Calculated properties

When monoclinic MnAlB (C2/m) ((001) biaxial strain, ε = +1.2%) is calculated with DFT (r2SCAN), the maximum distance from Al to its first-shell neighbors is 2.170 Å and the out-of-plane strain normal to (001) is -0.957 %.
We ran DFT (r2SCAN) on Cr3Al2B2 (Cmmm) (+1% biaxial strain in the (001) plane) (remark: not the ground state) and found that its maximum distance from Al to its first-shell neighbors is 2.275 Å and its out-of-plane strain normal to (001) is -0.538 %.
When Mn2Co3Al (Cmmm) (+0.5% uniaxial strain along [001]) is calculated with DFT-PBEsol, the maximum distance from Al to its first-shell neighbors is 2.856 Å and the average lateral strain is -0.179 %.
We ran DFT (r2SCAN) on monoclinic Pd₂AlSn (P2₁/c) (-1.6% [001] uniaxial strain) and found that its maximum distance from Al to its first-shell neighbors is 3.051 Å and its average lateral strain is 0.639 %.